Simulation summary

Q: What does r2SCAN give for InIrZrMg (F-43m)?
A: The Mg RMS displacement per axis at 298 K is 0.097 Å, the Zr RMS displacement per axis at 298 K is 0.068 Å, the Ir RMS displacement per axis at 298 K is 0.075 Å and the In RMS displacement per axis at 298 K is 0.077 Å.

Task: estimate the r2SCAN+rVV10 and r2SCAN result for CHKN2 (P212121).
Answer: peak center of the strongest Raman line 78 cm-1, strongest Raman peak area as % of total spectral area 14, scattering efficiency of the strongest Raman line 160 ×10⁻⁹ per cm per sr, Raman efficiency (total) 1100 ×10⁻⁹ per cm per sr and directionally averaged high-frequency permittivity 2.54

Task: estimate the r2SCAN result for PbFCl-type NdSF (at a temperature of 300 K).
Answer: κL 5.6 W m⁻¹ K⁻¹, isotope-pure lattice thermal conductivity (LTC) 5.6 W m⁻¹ K⁻¹, lattice thermal conductivity κL for 100 nm grains 3.9 W m⁻¹ K⁻¹, lattice contribution to the thermal diffusivity 2.7 mm²/s, isochoric heat capacity per unit volume 2.09 MJ/(m³ K) and heat-capacity-weighted anharmonic phonon linewidth as a percentage of frequency 2.0

Q: What does r2SCAN + spin-orbit coupling give for free carriers (electrons) in ZnSrCl4 (I41/a)?
A: The maximum S²σ/τ at 300 K is 14 ×10¹⁰ W/(m K² s), the maximum S²σ/τ at 600 K is 34 ×10¹⁰ W/(m K² s) and the maximum S²σ/τ at 900 K is 45 ×10¹⁰ W/(m K² s).

Task: estimate the r2SCAN + spin-orbit coupling result for free carriers (electrons) in Ga3O7P (R3m).
Answer: thermopower S with 1e+18 carriers/cm³ at 600 K -451 μV K⁻¹, thermopower S with 1e+19 carriers/cm³ at 600 K -258 μV K⁻¹ and thermopower S with 1e+20 carriers/cm³ at 600 K -96 μV K⁻¹

Q: What does r2SCAN+rVV10 give for SnSe5 (C2/m) (remark: without LO-TO splitting)?
A: The highest-frequency Γ mode without LO–TO splitting is 265 cm-1.

Q: What does r2SCAN + spin-orbit coupling give for Sr6N2Te3 (I4/mmm) (remark: The undoped crystal's own electrons and holes change the coefficient by 10 μV/K or more up to 10¹⁸ per cm³ at 900 K, and the second set's often at heavier doping and lower temperature too. Those values hang on the gap, and on giving electrons and holes the same relaxation time. r2SCAN usually makes a gap too narrow. HSE06 gives these bands a gap of 1.59 eV)?
A: The 600 K conductivity-to-relaxation-time ratio (undoped) is 0.00028 ×10¹⁸ per Ω m s and the 900 K conductivity-to-relaxation-time ratio (undoped) is 0.016 ×10¹⁸ per Ω m s.

Task: estimate the HSE06 + spin-orbit coupling result for hole transport in ordered InAs0.5P0.5 (P-4m2).
Answer: peak τ-scaled power factor σS²/τ at 300 K under the constraint abs(S) ≥ 100 μV K⁻¹ 6.8 ×10¹⁰ W/(m K² s) and peak τ-scaled power factor σS²/τ at 600 K under the constraint abs(S) ≥ 100 μV K⁻¹ 30 ×10¹⁰ W/(m K² s)